Simulation summary

hexagonal Ti2Mn3Si [P63/mmc, #194] was studied in DFT-PBE, where its volume equals 13 Å³/atom.